Computed values

When 3C-SiC [F-43m] is calculated with MEAM (force field), the energy per atom referenced to the P3m1 structure is -3.75 meV atom⁻¹.